Task: estimate the PBEsol result for hexagonal CdS (-2.4% [0001] uniaxial strain).
Answer: lattice constant a 4.158 Å, length of lattice vector c 6.550 Å, ρ 4.893 g/cc, average nearest-neighbor distance 2.517 Å, distance from sulfur to the closest atom in its first coordination shell 2.517 Å and longest S bond length in the first coordination shell 2.517 Å
Experimentally, unstrained CdS (P63mc) has a density of 4.82 g/cm³ (300 K). Experimentally, unstrained CdS (wurtzite, P63mc) has a = 4.13, c = 6.69 Å.

Task: estimate the PBE result for Na3CuI4 (R-3m).
Answer: lattice constant a 4.429 Å, length of lattice vector c 44.45 Å, ρ 4.224 g/cc and average nearest-neighbor distance 3.123 Å

Q: What does PBE+D3(BJ) give for HfReS2Se2 (P-6m2) ((0001) in-plane biaxial strain of -1.2%)?
A: The lattice constant a is 3.385 Å, the length of lattice vector c is 12.18 Å, the ρ is 8.065 g/cc, the average nearest-neighbor distance is 2.522 Å, the distance from selenium to the closest atom in its first coordination shell is 2.627 Å and the longest Se bond length in the first coordination shell is 2.627 Å.

Task: estimate the PBEsol result for LaAg (Pm-3m).
Answer: lattice constant a 3.751 Å, ρ 7.765 g/cc and average nearest-neighbor distance 3.248 Å
In the lab, it shows a = 3.814 Å (CsCl type, polycrystal, 298 K, X-ray diffraction).

Task: estimate the PBE result for Ta2Nb2MoC5 (R-3m) ((0001) in-plane biaxial strain of +3%).
Answer: lattice constant a 3.246 Å, length of lattice vector c 37.74 Å, ρ 10.18 g/cc, average nearest-neighbor distance 2.252 Å, distance from molybdenum to the closest atom in its first coordination shell 2.231 Å and longest Mo bond length in the first coordination shell 2.231 Å

Q: What does PBE give for SnSi5C6 (P3m1)?
A: The lattice constant a is 3.176 Å, the length of lattice vector c is 15.68 Å, the ρ is 4.015 g/cc and the average nearest-neighbor distance is 1.907 Å.

Q: What does PBE give for BaCa2PbO (P4/mmm)?
A: The lattice constant a is 5.027 Å, the length of lattice vector c is 5.410 Å, the ρ is 5.352 g/cc, the average nearest-neighbor distance is 2.760 Å, the distance from calcium to the closest atom in its first coordination shell is 2.514 Å and the longest Ca bond length in the first coordination shell is 2.514 Å.

Q: What does PBE+D3(BJ) give for PbHgSeTe (P63mc) (+2.4% biaxial strain in the (0001) plane)?
A: The lattice constant a is 4.501 Å, the length of lattice vector c is 16.46 Å, the ρ is 7.064 g/cc, the average nearest-neighbor distance is 2.832 Å, the distance from selenium to the closest atom in its first coordination shell is 2.626 Å and the longest Se bond length in the first coordination shell is 2.626 Å.

Q: What does PBEsol give for ordered Zr0.5Ti0.5O2 (Pc)?
A: The lattice constant a is 4.951 Å, the lattice constant b is 4.956 Å, the length of lattice vector c is 5.341 Å, the ρ is 5.180 g/cc, the average nearest-neighbor distance is 1.912 Å and the cell angle beta (conventional cell) is 96.43 degrees.
In experiments on Zr0.5Ti0.5O2 (orthorhombic, Pbcn), the density is 5.15 g/cm³ (theoretical density from unit cell).

Task: estimate the PBE+D3(BJ) result for hexagonal GaTe.
Answer: lattice constant a 4.077 Å, length of lattice vector c 16.67 Å, ρ 5.464 g/cc and average nearest-neighbor distance 2.560 Å
Measurements on it find a = 4.06, c = 16.96 Å (GaS type). Measurements on GaTe (monoclinic, C2/m) find a density of 5.44 g/cm³.

Task: estimate the PBE result for SiO2 (P6222) ((0001) in-plane biaxial strain of -1.2%).
Answer: lattice constant a 5.046 Å, length of lattice vector c 5.667 Å, ρ 2.395 g/cc, average nearest-neighbor distance 1.620 Å, distance from oxygen to the closest atom in its first coordination shell 1.620 Å and longest O bond length in the first coordination shell 1.620 Å
In the lab, unstrained SiO2 (β-quartz, P6222) shows a = 5.01, c = 5.47 Å and a density of 2.53 g/cm³.

Task: estimate the PBE result for Ag2InSn (P-6m2).
Answer: lattice constant a 3.318 Å, length of lattice vector c 9.297 Å, ρ 8.416 g/cc, average nearest-neighbor distance 2.990 Å, distance from silver to the closest atom in its first coordination shell 2.968 Å and longest Ag bond length in the first coordination shell 3.318 Å

Task: estimate the r2SCAN result for LiZnBiS4 (I-4) (at a pressure of 0.5 GPa).
Answer: lattice constant a 5.632 Å, length of lattice vector c 10.49 Å, ρ 4.086 g/cc and average nearest-neighbor distance 2.358 Å

Q: What does r2SCAN give for MnGeO3 (R3c) (at 5 GPa) (remark: not the ground state)?
A: The lattice constant a is 5.110 Å, the length of lattice vector c is 12.84 Å, the ρ is 6.023 g/cc, the average nearest-neighbor distance is 1.908 Å, the distance from germanium to the closest atom in its first coordination shell is 1.868 Å and the longest Ge bond length in the first coordination shell is 1.931 Å.
In experiments on MnGeO3 (orthopyroxene, Pbca) at ambient pressure, the density is 4.777 g/cm³ (calculated from lattice constants, X-ray diffraction).

Q: What does PBEsol give for CoCuGe2 (Pmn21)?
A: The lattice constant a is 3.476 Å, the lattice constant b is 5.337 Å, the length of lattice vector c is 5.808 Å, the ρ is 8.252 g/cc, the average nearest-neighbor distance is 2.344 Å and the distance from germanium to the closest atom in its first coordination shell is 2.325 Å.

Task: estimate the PBEsol result for GeSi2 (Cm) (-2% [010] uniaxial strain).
Answer: lattice constant a 20.33 Å, lattice constant b 3.817 Å, length of lattice vector c 6.774 Å, ρ 3.459 g/cc, average nearest-neighbor distance 2.362 Å and distance from germanium to the closest atom in its first coordination shell 2.370 Å

Q: What does PBE give for Mn6IrPd (P-6m2)?
A: The lattice constant a is 5.197 Å, the length of lattice vector c is 4.029 Å, the ρ is 11.07 g/cc, the average nearest-neighbor distance is 2.429 Å, the distance from iridium to the closest atom in its first coordination shell is 2.589 Å and the longest Ir bond length in the first coordination shell is 2.602 Å.

Q: What does PBEsol give for a 2D form of WVSe2Te2 (+6% uniaxial strain along the shortest lattice vector)?
A: The lattice constant a is 3.431 Å, the lattice constant b is 6.026 Å, the average nearest-neighbor distance is 2.568 Å, the thickness t measured between outermost atomic centres is 3.823 Å, the distance from tungsten to the closest atom in its first coordination shell is 2.502 Å and the transverse in-plane strain ε_trans is -1.155 %.

Task: estimate the PBEsol result for Pb2ZrTiO6 (Pmm2) (-1.5% biaxial strain in the (001) plane).
Answer: lattice constant a 3.948 Å, lattice constant b 7.815 Å, length of lattice vector c 4.400 Å, ρ 7.945 g/cc, average nearest-neighbor distance 2.024 Å and distance from oxygen to the closest atom in its first coordination shell 1.754 Å

Q: What does PBE give for 15R-ZnS (-1% [1-100] uniaxial strain)?
A: The lattice constant a is 3.824 Å, the length of lattice vector c is 47.30 Å, the ρ is 4.025 g/cc, the average nearest-neighbor distance is 2.350 Å, the distance from sulfur to the closest atom in its first coordination shell is 2.350 Å and the longest S bond length in the first coordination shell is 2.361 Å.
Experimentally, unstrained ZnS (15R, R3m) has a = 3.822, c = 46.79 Å (hexagonal axes). Experimentally, unstrained ZnS (phase not stated) has a density of 4.1 g/cm³.

Task: estimate the r2SCAN result for ordered Ta0.125Nb0.875N (Pmm2).
Answer: lattice constant a 2.970 Å, lattice constant b 5.591 Å, length of lattice vector c 10.27 Å, ρ 9.188 g/cc, average nearest-neighbor distance 2.206 Å and distance from tantalum to the closest atom in its first coordination shell 2.194 Å

Q: What does rev-vdW-DF2 give for GaBNP (P3m1) (at a pressure of 0.5 GPa)?
A: The lattice constant a is 2.591 Å, the length of lattice vector c is 9.050 Å, the ρ is 3.961 g/cc, the average nearest-neighbor distance is 2.044 Å, the distance from phosphorus to the closest atom in its first coordination shell is 2.591 Å and the longest P bond length in the first coordination shell is 2.763 Å.

Task: estimate the rVV10 result for TiS2 (P63/mmc) (-1.5% [0001] uniaxial strain).
Answer: lattice constant a 3.379 Å, length of lattice vector c 11.78 Å, ρ 3.192 g/cc, average nearest-neighbor distance 2.462 Å, distance from titanium to the closest atom in its first coordination shell 2.462 Å and longest Ti bond length in the first coordination shell 2.462 Å
When unstrained TiS2 (CdI2 type, P-3m1) is measured, the density is 3.242 g/cm³ (single crystal, measured density).

Q: What does PBEsol give for ScAlO3 (C2/m) ((001) in-plane biaxial strain of +4.5%)?
A: The lattice constant a is 13.16 Å, the lattice constant b is 3.256 Å, the length of lattice vector c is 5.721 Å, the ρ is 3.331 g/cc, the average nearest-neighbor distance is 1.848 Å and the distance from scandium to the closest atom in its first coordination shell is 2.051 Å.
When unstrained ScAlO3 (perovskite, Pnma) is measured, the density is 4.28 g/cm³.

Q: What does r2SCAN give for AgLiTa2S6 (Cmmm)?
A: The lattice constant a is 9.187 Å, the lattice constant b is 9.211 Å, the length of lattice vector c is 4.749 Å, the ρ is 5.529 g/cc and the average nearest-neighbor distance is 2.486 Å.

Task: estimate the PBEsol result for SnGeBi2Te5 (Cm) (+2.4% uniaxial strain along [100]).
Answer: lattice constant a 13.99 Å, lattice constant b 6.174 Å, length of lattice vector c 9.752 Å, ρ 7.002 g/cc, average nearest-neighbor distance 2.950 Å and distance from germanium to the closest atom in its first coordination shell 2.833 Å

Task: estimate the PBEsol result for TaNbO5 (P2/m) (-2.25% [010] uniaxial strain).
Answer: lattice constant a 5.586 Å, lattice constant b 3.478 Å, length of lattice vector c 12.03 Å, ρ 5.026 g/cc, average nearest-neighbor distance 1.856 Å and distance from oxygen to the closest atom in its first coordination shell 1.807 Å

Q: What does PBEsol give for KNaSeO4 (P-3m1)?
A: The lattice constant a is 5.775 Å, the length of lattice vector c is 7.378 Å, the ρ is 3.196 g/cc and the average nearest-neighbor distance is 1.902 Å.

Task: estimate the PBE result for HfTiN (Cmmm) ((010) in-plane biaxial strain of -2%).
Answer: lattice constant a 6.896 Å, lattice constant b 7.629 Å, length of lattice vector c 3.089 Å, ρ 9.825 g/cc, average nearest-neighbor distance 2.118 Å and distance from nitrogen to the closest atom in its first coordination shell 2.067 Å

Q: What does r2SCAN give for CuInGeSe4 (I-4) ((001) in-plane biaxial strain of -1%)?
A: The lattice constant a is 5.746 Å, the length of lattice vector c is 10.82 Å, the ρ is 5.271 g/cc, the average nearest-neighbor distance is 2.422 Å, the distance from selenium to the closest atom in its first coordination shell is 2.387 Å and the longest Se bond length in the first coordination shell is 2.609 Å.

Task: estimate the PBE+U result for Cu8CrO6 (P63cm).
Answer: lattice constant a 6.161 Å and length of lattice vector c 11.64 Å

Q: What does PBEsol give for AgCuAl (Imm2) (at a pressure of 1.5 GPa)?
A: The lattice constant a is 3.011 Å, the lattice constant b is 3.225 Å, the length of lattice vector c is 8.632 Å, the ρ is 7.860 g/cc, the average nearest-neighbor distance is 2.583 Å and the distance from silver to the closest atom in its first coordination shell is 2.685 Å.